Relaxed structures from a DFT study of a Si dangling bond (backed by two Si and one Ge, a centre of the Pb family) near the interface of SiO2 on Si0.75Ge0.25(001) strained to Si

They can include metastable forms and reference structures, such as a clean host or a free molecule. Learned potentials proposed many of the starting structures, and made any amorphous part.

A reaction's end (Ge20H6O69Si113, charge -1, net moment 1 μB), relaxed in r2SCAN:
208
Lattice="10.8886 0 0 0 10.8886 0 0.5327 0.1803 30.2467" pbc="T T T"
O 2.819 8.201 0.146
O 8.331 2.713 0.244
Si 4.408 4.121 0.634
Si 1.661 7.106 0.592
Si 3.941 9.323 0.626
Si 1.288 1.287 0.707
Si 9.15 9.112 0.746
Si 7.253 1.57 0.76
Si 9.445 3.785 0.833
Si 7.46 7.385 0.759
Si 2.817 5.42 1.844
Si 5.586 8.209 1.94
Si 2.832 0.045 1.966
Si 8.328 5.53 1.967
Si 0.103 8.208 1.965
Si 5.687 2.775 2.051
Si 8.295 10.856 2.094
Si 0.051 2.613 2.174
Si 4.221 1.407 3.324
Si 1.507 4.075 3.317
Si 4.21 6.781 3.258
Si 1.478 9.559 3.342
Si 7.006 4.155 3.397
Si 9.708 6.81 3.376
Si 6.858 9.555 3.409
Si 9.618 1.284 3.518
Si 2.882 2.764 4.71
Ge 5.54 5.452 4.744
Si 2.878 8.179 4.655
Si 8.304 8.191 4.712
Ge 5.515 0.028 4.792
Si 8.317 2.761 4.782
Ge 0.148 5.416 4.763
Ge 0.132 10.827 4.839
Ge 1.544 6.842 6.132
Ge 6.952 6.843 6.149
Si 4.162 9.504 6.145
Ge 1.527 1.4 6.153
Ge 6.938 1.415 6.181
Si 4.198 4.083 6.157
Si 9.669 4.064 6.184
Si 9.62 9.482 6.19
Si 8.309 5.433 7.529
Si 2.88 5.456 7.54
Si 5.554 8.198 7.535
Si 11.009 8.158 7.536
Si 2.849 10.877 7.536
Si 8.305 10.89 7.547
Si 0.135 2.731 7.562
Si 5.554 2.763 7.555
Si 4.191 1.384 8.876
Si 9.649 1.371 8.924
Si 1.522 4.083 8.892
Si 6.955 4.087 8.911
Si 4.217 6.832 8.918
Si 9.654 6.798 8.891
Si 1.484 9.516 8.896
Si 6.933 9.539 8.898
Si 8.301 8.165 10.241
Si 8.306 2.744 10.301
Si 2.891 2.756 10.268
Ge 5.583 5.443 10.31
Ge 11.009 5.411 10.276
Si 2.861 8.202 10.283
Ge 5.539 10.912 10.268
Ge 11.002 10.86 10.309
Ge 1.543 1.391 11.673
Ge 6.894 1.414 11.714
Si 4.225 4.069 11.712
Si 9.659 4.069 11.709
Ge 1.52 6.796 11.683
Ge 6.974 6.841 11.73
Si 9.603 9.476 11.672
Si 4.189 9.567 11.682
Si 10.967 8.116 13.033
Si 5.539 8.232 13.043
Si 8.202 10.808 13.007
Si 11.037 2.719 13.05
Si 2.913 5.436 13.083
Si 8.351 5.437 13.116
Si 2.9 10.937 13.103
Si 5.542 2.776 13.182
Si 9.59 1.292 14.241
Si 1.48 9.473 14.288
Si 1.567 4.042 14.411
Si 4.208 6.907 14.424
Si 6.976 4.143 14.517
Si 9.681 6.797 14.521
Si 6.862 9.525 14.48
Si 4.223 1.385 14.593
Si 10.906 10.753 15.545
Si 8.361 2.638 15.713
Ge 11.137 5.413 15.832
Si 8.273 8.191 15.816
Si 3.032 2.939 15.942
Ge 5.748 5.753 15.854
Si 2.793 8.258 15.872
Ge 5.496 10.822 16.018
H 1.171 8.314 16.214
O 1.033 0.935 16.258
Si 10.073 3.627 16.979
Si 4.23 4.547 17.09
Si 9.461 9.723 17.068
Si 7.296 1.107 17.159
Si 1.883 6.515 17.196
Si 3.671 9.867 17.348
Si 0.797 2.013 17.437
O 2.306 2.624 17.441
Ge 6.885 7.217 17.512
O 8.41 10.873 17.628
O 3.053 5.5 17.741
O 5.067 3.881 18.317
H 9.642 4.012 18.334
O 10.076 8.95 18.388
O 6.895 1.97 18.497
O 1.145 7.102 18.528
Si 5.224 8.636 18.539
O 11.191 1.202 18.751
Si 6.37 3.371 19.109
O 7.558 4.48 19.155
O 9.578 6.43 19.18
Si 10.66 7.648 19.167
Si 7.993 6.047 19.363
O 5.963 9.844 19.437
O 4.718 7.562 19.718
Si 10.923 1.236 20.335
O 5.875 3.11 20.615
O 9.335 1.189 20.716
O 11.031 8.13 20.673
O 0.68 2.604 20.877
Si 5.643 10.41 20.917
O 4.652 0.796 21.002
O 7.755 6.339 20.966
O 0.697 10.78 20.97
O 3.273 2.991 21.217
Si 4.55 7.689 21.319
Si 4.726 2.349 21.446
O 1.591 4.973 21.617
Si 10.927 9.442 21.605
O 7.033 10.907 21.567
O 3.029 7.288 21.714
Si 8.588 0.263 21.827
Si 1.793 3.353 21.764
O 4.933 9.208 21.759
O 9.347 9.722 21.866
O 5.501 6.677 22.151
Si 6.997 6.127 22.381
Si 2.327 6.087 22.529
O 6.977 4.571 22.861
O 5.199 2.539 22.992
O 0.775 9.174 23.015
O 8.735 0.978 23.267
O 1.538 2.827 23.272
O 3.47 5.263 23.335
O 1.331 6.692 23.648
O 7.662 6.981 23.598
Si 6.196 3.514 23.817
H 1.996 3.243 24.01
Si 0.648 8.057 24.168
O 9.999 7.736 24.461
Si 8.085 1.224 24.713
O 7.203 2.58 24.671
O 5.333 4.373 24.891
Si 3.917 5.135 24.868
Si 8.559 7.227 24.918
O 7.182 10.818 25.141
O 2.744 4.225 25.537
O 1.328 8.592 25.519
O 4.041 6.588 25.553
O 9.314 1.451 25.744
O 8.705 5.826 25.74
O 7.952 8.38 25.896
O 5.433 8.847 25.947
H 2.795 10.592 26.042
Si 6.88 9.572 26.141
O 0.753 2.707 26.384
Si 4.536 7.678 26.644
Si 2.122 9.436 26.643
Si 2.031 3.586 26.836
Si 10.149 2.251 26.863
O 9.35 3.627 27.21
Si 8.961 5.206 27.213
O 3.239 8.418 27.276
O 3.113 2.638 27.569
O 5.287 4.171 27.648
O 6.925 10.2 27.643
O 1.625 4.803 27.81
O 5.393 6.853 27.757
O 1.082 9.974 27.765
O 10.178 6.047 27.912
O 5.366 1.463 27.966
O 10.344 1.208 28.097
O 7.599 5.38 28.059
Si 4.565 2.838 28.245
Si 6.015 5.465 28.327
Si 6.154 0.249 28.714
Si 0.574 5.552 28.778
Si 11.02 10.787 28.792
O 9.916 9.767 29.411
O 1.375 6.755 29.503
O 5.104 10.21 29.53
H 7.712 7.334 29.569
O 7.222 0.954 29.694
O 4.42 3.134 29.833
O 10.909 4.476 29.84
O 5.76 5.383 29.932
H 2.347 2.422 29.976
O 0.971 0.361 30.089

A reaction's end (Ge20H6O69Si113, charge -1, net moment 1 μB), relaxed in r2SCAN:
208
Lattice="10.8886 0 0 0 10.8886 0 0.5327 0.1803 30.2467" pbc="T T T"
O 2.83 8.212 0.137
O 8.342 2.724 0.24
Si 4.415 4.131 0.643
Si 1.672 7.121 0.599
Si 3.95 9.33 0.634
Si 1.302 1.301 0.713
Si 7.266 1.582 0.767
Si 9.452 3.792 0.845
Si 7.475 7.395 0.773
Si 9.16 9.118 0.756
Si 2.826 5.432 1.848
Si 5.596 8.22 1.944
Si 2.844 0.053 1.969
Si 8.34 5.537 1.975
Si 0.112 8.219 1.972
Si 5.699 2.787 2.055
Si 8.307 10.864 2.097
Si 0.062 2.622 2.177
Si 4.231 1.42 3.324
Si 1.521 4.082 3.317
Si 4.219 6.795 3.259
Si 1.492 9.568 3.345
Si 7.02 4.164 3.402
Si 9.72 6.821 3.38
Si 6.872 9.563 3.411
Si 9.627 1.294 3.522
Si 2.892 8.188 4.649
Si 2.895 2.774 4.704
Ge 5.548 5.46 4.742
Si 8.317 8.2 4.704
Ge 5.523 0.032 4.788
Si 8.328 2.771 4.778
Ge 0.156 5.418 4.761
Ge 0.14 10.833 4.839
Ge 1.56 6.848 6.127
Ge 6.968 6.854 6.146
Si 4.172 9.509 6.145
Ge 1.541 1.41 6.151
Ge 6.95 1.422 6.177
Si 4.208 4.088 6.155
Si 9.677 4.066 6.184
Si 9.628 9.485 6.188
Si 5.56 2.766 7.546
Si 8.318 5.433 7.521
Si 2.89 5.455 7.535
Si 5.561 8.203 7.528
Si 11.019 8.16 7.525
Si 2.861 10.878 7.53
Si 8.313 10.89 7.54
Si 0.14 2.733 7.556
Si 4.201 1.388 8.868
Si 9.653 1.376 8.913
Si 1.534 4.081 8.881
Si 6.966 4.086 8.898
Si 4.223 6.838 8.908
Si 9.668 6.799 8.874
Si 1.496 9.517 8.882
Si 6.944 9.538 8.892
Si 8.323 8.166 10.213
Si 8.311 2.745 10.286
Si 2.9 2.759 10.253
Ge 5.586 5.439 10.292
Ge 11.014 5.402 10.261
Si 2.87 8.207 10.266
Ge 5.541 10.908 10.259
Ge 11.004 10.855 10.292
Ge 1.549 1.393 11.653
Ge 6.904 1.414 11.703
Si 4.228 4.071 11.7
Si 9.667 4.061 11.698
Ge 1.528 6.796 11.662
Ge 7.004 6.836 11.692
Si 9.612 9.467 11.659
Si 4.186 9.567 11.68
Si 11.034 2.706 13.035
Si 10.972 8.108 13.015
Si 5.58 8.234 12.995
Si 8.218 10.801 12.988
Si 2.911 5.436 13.066
Si 8.357 5.424 13.093
Si 2.893 10.941 13.098
Si 5.538 2.775 13.162
Si 9.612 1.26 14.238
Si 1.478 9.468 14.275
Si 1.571 4.03 14.39
Si 4.298 6.868 14.367
Si 6.992 4.119 14.492
Si 9.655 6.816 14.5
Si 6.873 9.528 14.457
Si 4.217 1.399 14.578
Si 3.117 8.472 15.607
Si 10.92 10.733 15.568
Si 8.348 2.595 15.685
Ge 11.029 5.317 15.785
Ge 5.794 5.725 15.841
Si 8.263 8.203 15.817
Si 3.015 2.941 15.933
Ge 5.513 10.844 15.983
O 1.046 0.923 16.277
H 2.011 7.548 16.37
Si 10.018 3.561 16.998
Si 4.23 4.557 17.045
Si 9.443 9.73 17.083
Si 7.284 1.108 17.157
Si 1.666 6.309 17.279
Si 3.704 9.894 17.339
O 2.28 2.662 17.442
Si 0.791 2 17.452
Ge 6.881 7.209 17.508
O 3.058 5.588 17.635
O 8.399 10.882 17.651
O 5.009 3.919 18.326
H 9.589 3.992 18.339
O 10.06 8.936 18.394
O 6.838 1.988 18.468
Si 5.232 8.627 18.538
O 1.079 7.057 18.574
O 11.208 1.191 18.773
Si 6.314 3.38 19.103
O 7.511 4.48 19.158
O 9.534 6.417 19.207
Si 10.596 7.645 19.214
Si 7.945 6.043 19.38
O 5.954 9.838 19.443
O 4.699 7.564 19.712
Si 10.911 1.231 20.354
O 5.829 3.106 20.606
O 9.318 1.177 20.71
O 10.993 8.134 20.702
O 0.653 2.604 20.899
Si 5.629 10.404 20.924
O 4.633 0.786 21
O 7.717 6.34 20.978
O 0.683 10.777 20.992
O 3.243 2.97 21.243
Si 4.528 7.683 21.318
Si 4.701 2.336 21.459
O 1.577 4.97 21.616
Si 10.909 9.449 21.642
O 7.017 10.905 21.57
O 3.004 7.282 21.7
Si 8.57 0.271 21.84
Si 1.767 3.351 21.79
O 4.914 9.201 21.757
O 9.331 9.732 21.899
O 5.472 6.671 22.152
Si 6.966 6.121 22.399
Si 2.311 6.085 22.534
O 6.952 4.561 22.859
O 5.194 2.521 22.996
O 0.772 9.176 23.038
O 8.715 1.009 23.264
O 1.504 2.841 23.298
O 3.454 5.264 23.335
O 1.314 6.69 23.647
O 7.628 6.974 23.613
Si 6.179 3.506 23.827
H 1.951 3.26 24.042
Si 0.628 8.049 24.184
O 9.972 7.732 24.433
Si 8.082 1.233 24.726
O 7.187 2.582 24.687
O 5.312 4.369 24.889
Si 3.902 5.142 24.873
Si 8.542 7.224 24.926
O 7.19 10.818 25.14
O 2.725 4.239 25.539
O 4.043 6.6 25.541
O 1.295 8.567 25.545
O 9.319 1.465 25.74
O 8.706 5.826 25.743
O 7.948 8.382 25.901
O 5.432 8.857 25.95
H 2.778 10.567 26.005
Si 6.88 9.579 26.152
O 0.755 2.715 26.395
Si 4.537 7.683 26.644
Si 2.111 9.429 26.646
Si 10.15 2.258 26.873
Si 2.032 3.595 26.851
O 9.348 3.631 27.213
Si 8.968 5.213 27.222
O 3.235 8.416 27.271
O 3.127 2.648 27.564
O 5.298 4.178 27.647
O 6.932 10.213 27.646
O 5.396 6.856 27.749
O 1.634 4.811 27.823
O 1.088 9.99 27.766
O 10.19 6.053 27.906
O 5.375 1.471 27.968
O 10.341 1.209 28.098
O 7.605 5.394 28.062
Si 4.577 2.847 28.25
Si 6.021 5.473 28.333
Si 6.162 0.261 28.725
Si 0.58 5.565 28.79
Si 11.026 10.796 28.802
O 9.928 9.772 29.417
O 1.383 6.77 29.507
O 5.113 10.218 29.533
H 7.722 7.339 29.584
O 7.231 0.968 29.698
O 4.431 3.145 29.835
O 10.909 4.49 29.846
O 5.763 5.394 29.934
H 2.357 2.436 29.977
O 0.983 0.379 30.087

A reaction's end (Ge20H6O69Si113, charge -1, net moment 1 μB), relaxed in r2SCAN:
208
Lattice="10.8886 0 0 0 10.8886 0 0.5327 0.1803 30.2467" pbc="T T T"
O 2.827 8.206 0.141
O 8.342 2.718 0.241
Si 4.417 4.128 0.646
Si 1.671 7.114 0.604
Si 3.945 9.325 0.637
Si 1.3 1.298 0.72
Si 9.157 9.115 0.749
Si 7.264 1.58 0.772
Si 9.454 3.785 0.845
Si 7.472 7.39 0.768
Si 2.824 5.424 1.851
Si 5.592 8.211 1.943
Si 2.836 0.043 1.974
Si 8.336 5.53 1.971
Si 0.105 8.212 1.971
Si 5.695 2.781 2.06
Si 8.302 10.856 2.097
Si 0.056 2.613 2.184
Si 4.224 1.412 3.324
Si 1.517 4.073 3.319
Si 4.215 6.786 3.261
Si 1.483 9.557 3.349
Si 7.016 4.158 3.403
Si 9.712 6.813 3.379
Si 6.866 9.553 3.41
Si 9.619 1.284 3.525
Si 2.886 2.762 4.706
Ge 5.54 5.449 4.745
Si 2.881 8.173 4.651
Si 8.307 8.188 4.704
Si 8.318 2.76 4.781
Ge 0.146 5.407 4.759
Ge 0.13 10.821 4.843
Ge 5.51 10.906 4.785
Ge 1.547 6.832 6.129
Ge 6.957 6.843 6.148
Si 4.159 9.495 6.144
Ge 1.531 1.398 6.152
Ge 6.934 1.408 6.173
Si 4.198 4.075 6.157
Si 9.669 4.056 6.184
Si 9.615 9.472 6.19
Si 5.546 2.749 7.546
Si 2.873 5.434 7.538
Si 8.308 5.421 7.522
Si 11.005 8.144 7.526
Si 5.543 8.187 7.528
Si 2.845 10.861 7.53
Si 8.29 10.873 7.536
Si 11.016 2.719 7.557
Si 4.183 1.371 8.866
Si 9.629 1.362 8.902
Si 1.52 4.059 8.893
Si 6.953 4.07 8.893
Si 4.204 6.82 8.906
Si 9.654 6.785 8.88
Si 1.48 9.499 8.883
Si 6.922 9.521 8.893
Si 8.296 8.146 10.217
Si 2.88 2.723 10.266
Si 8.3 2.735 10.283
Ge 5.563 5.408 10.283
Ge 11.003 5.391 10.268
Si 2.85 8.184 10.267
Ge 10.965 10.834 10.276
Ge 5.516 10.889 10.259
Ge 1.504 1.352 11.649
Ge 6.884 1.404 11.689
Si 4.214 4.042 11.702
Si 9.654 4.049 11.701
Ge 1.516 6.781 11.678
Ge 6.978 6.802 11.685
Si 4.164 9.545 11.679
Si 9.58 9.456 11.658
Si 11.031 2.702 13.038
Si 10.935 8.096 13.012
Si 5.548 8.194 12.986
Si 8.195 10.809 12.984
Si 2.916 5.415 13.071
Si 8.336 5.406 13.097
Si 2.814 10.866 13.092
Si 5.528 2.746 13.165
Si 9.604 1.254 14.234
Si 1.443 9.382 14.336
Si 1.56 4.034 14.399
Si 4.263 6.87 14.389
Si 6.881 9.476 14.429
Si 4.123 1.379 14.511
Si 6.966 4.114 14.505
Si 9.649 6.788 14.497
Si 10.918 10.741 15.561
Si 8.425 2.668 15.682
Ge 11.121 5.417 15.804
Ge 5.79 5.739 15.846
Si 2.869 8.182 15.761
Si 8.282 8.207 15.821
Ge 5.156 10.524 15.761
Si 3.027 2.943 15.93
O 1.03 0.951 16.253
H 6.169 0.687 16.768
Si 10.098 3.65 16.994
Si 4.24 4.561 17.057
Si 1.863 6.553 17.126
Si 9.47 9.742 17.082
Si 7.511 1.283 17.3
Si 0.815 2.023 17.444
O 2.328 2.622 17.443
Si 3.563 9.761 17.372
Ge 6.898 7.234 17.509
O 3.058 5.552 17.651
O 8.432 10.895 17.685
O 5.078 3.885 18.29
H 9.599 4.021 18.331
O 10.075 8.973 18.4
O 1.142 7.156 18.461
Si 5.218 8.617 18.535
O 7.015 2.075 18.619
O 11.208 1.211 18.758
Si 6.367 3.466 19.155
O 7.545 4.574 19.199
O 9.599 6.464 19.208
Si 10.684 7.678 19.17
Si 8.006 6.13 19.402
O 5.913 9.878 19.391
O 4.748 7.555 19.734
Si 10.94 1.255 20.345
O 5.827 3.213 20.639
O 9.351 1.193 20.712
O 11.092 8.164 20.661
O 0.675 2.637 20.875
Si 5.646 10.435 20.889
O 4.69 0.846 20.983
O 7.77 6.422 21.002
O 0.729 10.811 20.985
O 3.253 2.988 21.269
Si 4.56 7.709 21.334
Si 4.724 2.386 21.473
O 7.06 10.883 21.513
O 1.597 5.001 21.619
Si 10.966 9.463 21.613
O 3.04 7.304 21.718
O 4.924 9.244 21.734
Si 8.603 0.26 21.82
Si 1.772 3.381 21.789
O 9.382 9.729 21.859
O 5.514 6.72 22.184
Si 7.011 6.173 22.416
Si 2.339 6.105 22.542
O 6.993 4.607 22.868
O 5.228 2.555 23.006
O 0.806 9.19 23.021
O 8.717 0.978 23.256
O 1.478 2.872 23.293
O 3.479 5.275 23.34
O 7.673 7.019 23.631
O 1.343 6.711 23.657
Si 6.22 3.543 23.829
H 1.937 3.272 24.039
Si 0.668 8.079 24.183
O 10.017 7.767 24.465
Si 8.096 1.237 24.717
O 7.231 2.607 24.671
O 5.348 4.397 24.894
Si 3.925 5.149 24.878
Si 8.583 7.257 24.947
O 7.187 10.84 25.152
O 2.755 4.233 25.54
O 1.355 8.614 25.525
O 4.046 6.606 25.554
O 9.34 1.462 25.726
O 8.729 5.851 25.753
O 7.983 8.414 25.919
O 5.456 8.851 25.945
H 2.818 10.611 26.053
Si 6.893 9.593 26.158
O 0.768 2.716 26.38
Si 4.553 7.689 26.65
Si 2.144 9.457 26.658
Si 2.042 3.596 26.845
Si 10.164 2.259 26.86
O 9.362 3.634 27.198
Si 8.976 5.214 27.224
O 3.261 8.436 27.282
O 3.123 2.647 27.573
O 5.291 4.18 27.649
O 6.929 10.216 27.656
O 1.631 4.814 27.811
O 5.41 6.858 27.755
O 1.097 9.991 27.77
O 10.188 6.052 27.926
O 5.373 1.472 27.97
O 10.351 1.213 28.088
O 7.607 5.378 28.057
Si 4.574 2.847 28.255
Si 6.025 5.47 28.334
Si 6.156 0.263 28.732
Si 0.585 5.556 28.795
Si 11.03 10.799 28.799
O 9.929 9.776 29.412
O 1.389 6.76 29.511
O 5.107 10.221 29.54
H 7.718 7.332 29.579
O 7.226 0.97 29.703
O 4.432 3.143 29.839
O 10.922 4.474 29.848
O 5.768 5.389 29.936
H 2.361 2.437 29.994
O 0.981 0.382 30.087

A reaction's end (Ge20H6O69Si113, charge -1, net moment 1 μB), relaxed in r2SCAN:
208
Lattice="10.8886 0 0 0 10.8886 0 0.5327 0.1803 30.2467" pbc="T T T"
O 2.826 8.211 0.142
O 8.339 2.723 0.241
Si 4.415 4.13 0.641
Si 1.669 7.118 0.598
Si 3.946 9.33 0.633
Si 1.298 1.295 0.715
Si 9.156 9.118 0.749
Si 7.263 1.581 0.766
Si 9.451 3.791 0.841
Si 7.468 7.393 0.766
Si 2.824 5.429 1.846
Si 5.591 8.217 1.943
Si 2.839 0.05 1.973
Si 8.334 5.536 1.971
Si 0.107 8.218 1.969
Si 5.695 2.786 2.055
Si 8.302 10.862 2.095
Si 0.056 2.618 2.178
Si 4.225 1.422 3.322
Si 1.514 4.083 3.316
Si 4.213 6.793 3.26
Si 1.482 9.566 3.347
Si 7.013 4.165 3.402
Si 9.711 6.821 3.377
Si 6.864 9.563 3.409
Si 9.62 1.292 3.522
Si 2.887 2.775 4.705
Ge 5.541 5.46 4.744
Si 2.881 8.183 4.653
Si 8.308 8.201 4.705
Ge 5.513 0.035 4.782
Si 8.319 2.769 4.78
Ge 0.147 5.418 4.756
Ge 0.132 10.833 4.842
Ge 1.546 6.842 6.13
Ge 6.957 6.856 6.147
Si 4.162 9.514 6.137
Ge 1.532 1.411 6.152
Ge 6.938 1.419 6.176
Si 4.199 4.088 6.157
Si 9.669 4.069 6.181
Si 9.619 9.484 6.192
Si 5.552 2.764 7.547
Si 8.313 5.437 7.521
Si 2.876 5.451 7.54
Si 5.55 8.214 7.521
Si 11.009 8.158 7.532
Si 2.849 10.879 7.53
Si 8.298 10.889 7.543
Si 11.018 2.735 7.556
Si 4.189 1.388 8.869
Si 9.637 1.381 8.909
Si 1.518 4.075 8.894
Si 6.958 4.089 8.892
Si 9.657 6.798 8.887
Si 4.206 6.857 8.894
Si 1.484 9.52 8.887
Si 6.929 9.538 8.899
Si 8.303 8.164 10.23
Si 2.882 2.741 10.266
Si 8.303 2.752 10.286
Ge 11.009 5.407 10.277
Ge 5.578 5.463 10.261
Si 2.853 8.207 10.274
Ge 5.53 10.913 10.265
Ge 10.983 10.858 10.289
Ge 1.528 1.369 11.675
Ge 6.894 1.421 11.703
Si 4.207 4.112 11.654
Si 9.66 4.059 11.706
Ge 1.514 6.807 11.684
Ge 6.984 6.826 11.703
Si 9.595 9.474 11.664
Si 4.188 9.554 11.683
Si 10.943 8.115 13.028
Si 5.559 8.215 13.014
Si 8.21 10.82 12.996
Si 11.034 2.709 13.052
Si 5.531 2.848 13.096
Si 2.916 5.445 13.072
Si 8.344 5.419 13.105
Si 2.831 10.856 13.107
Si 9.608 1.264 14.254
Si 4.008 1.593 14.381
Si 1.549 4.067 14.395
Si 4.264 6.887 14.404
Si 1.464 9.384 14.364
Si 6.913 9.48 14.446
Si 6.977 4.12 14.508
Si 9.66 6.79 14.513
H 5.23 0.951 15.159
Si 10.928 10.738 15.578
Si 8.359 2.612 15.706
Ge 11.11 5.417 15.827
Ge 5.796 5.739 15.843
Si 2.906 8.211 15.798
Si 8.297 8.197 15.838
Si 2.987 3.011 15.957
Ge 5.677 10.577 16.199
O 1.049 0.942 16.27
Si 10.054 3.626 16.975
Si 4.239 4.596 17.079
Si 1.861 6.581 17.134
Si 9.482 9.736 17.109
Si 7.359 1.108 17.218
Si 3.693 9.83 17.317
Si 0.787 2.023 17.445
O 2.287 2.663 17.453
Ge 6.909 7.203 17.529
O 3.064 5.591 17.662
O 8.493 10.914 17.715
O 5.045 3.921 18.325
H 9.61 4 18.329
O 10.065 8.941 18.422
O 6.87 1.992 18.505
O 1.14 7.152 18.482
Si 5.245 8.623 18.558
O 11.208 1.209 18.766
Si 6.343 3.394 19.12
O 7.547 4.484 19.179
O 9.6 6.409 19.202
Si 10.667 7.641 19.185
Si 8.011 6.043 19.387
O 5.972 9.833 19.456
O 4.708 7.559 19.723
Si 10.924 1.228 20.349
O 5.84 3.121 20.618
O 9.334 1.169 20.718
O 11.055 8.116 20.686
O 0.665 2.597 20.905
Si 5.649 10.399 20.939
O 4.662 0.787 21.013
O 7.772 6.346 20.985
O 0.704 10.77 20.974
O 3.254 2.96 21.253
Si 4.547 7.677 21.328
Si 4.717 2.339 21.467
O 1.59 4.966 21.627
Si 10.941 9.431 21.618
O 7.041 10.887 21.587
O 3.027 7.277 21.718
Si 8.598 0.246 21.84
Si 1.777 3.346 21.794
O 4.931 9.195 21.769
O 9.36 9.706 21.872
O 5.504 6.661 22.142
Si 7.001 6.123 22.395
Si 2.328 6.078 22.543
O 6.985 4.563 22.86
O 5.211 2.528 23.003
O 0.791 9.169 23.026
O 8.751 0.968 23.274
O 1.51 2.839 23.304
O 3.475 5.255 23.34
O 7.646 6.979 23.615
O 1.335 6.686 23.659
Si 6.207 3.509 23.824
H 1.967 3.255 24.043
Si 0.647 8.05 24.179
O 9.992 7.732 24.44
Si 8.102 1.221 24.722
O 7.22 2.578 24.671
O 5.343 4.371 24.892
Si 3.926 5.134 24.875
Si 8.559 7.227 24.927
O 7.195 10.819 25.146
O 2.753 4.23 25.546
O 4.057 6.594 25.544
O 1.312 8.58 25.537
O 9.332 1.453 25.747
O 8.714 5.827 25.744
O 7.963 8.384 25.904
O 5.444 8.851 25.948
H 2.792 10.578 26.021
Si 6.89 9.576 26.152
O 0.763 2.716 26.39
Si 4.546 7.68 26.643
Si 2.123 9.433 26.647
Si 2.04 3.593 26.849
Si 10.161 2.256 26.871
O 9.356 3.628 27.211
Si 8.971 5.208 27.22
O 3.245 8.416 27.27
O 3.124 2.641 27.574
O 5.294 4.176 27.649
O 6.933 10.207 27.65
O 1.637 4.811 27.819
O 5.404 6.855 27.754
O 1.095 9.984 27.77
O 10.19 6.05 27.911
O 5.377 1.469 27.967
O 10.356 1.213 28.102
O 7.607 5.383 28.061
Si 4.576 2.843 28.252
Si 6.024 5.469 28.331
Si 6.162 0.257 28.723
Si 0.583 5.56 28.788
Si 11.032 10.792 28.801
O 9.926 9.772 29.412
O 1.382 6.767 29.506
O 5.11 10.218 29.535
H 7.718 7.34 29.576
O 7.23 0.965 29.698
O 4.431 3.141 29.838
O 10.915 4.485 29.846
O 5.765 5.391 29.934
H 2.354 2.43 29.981
O 0.983 0.367 30.094
